Simulation summary

r²SCAN gives CsCl-type LiHg (space group Pm$\bar{3}$m, No. 221) a Hg 5d PDOS at E$_F$ (states/eV/Hg atom) of 0.008.
r²SCAN gives Co3ZnAl2 (space group P4/mmm) a Co 3d PDOS at E$_F$ (states/eV/Co atom) of 0.50, a Zn 3d PDOS at E$_F$ (states/eV/Zn atom) of 0.021 and an Al 3p PDOS at E$_F$ (states/eV/Al atom) of 0.095.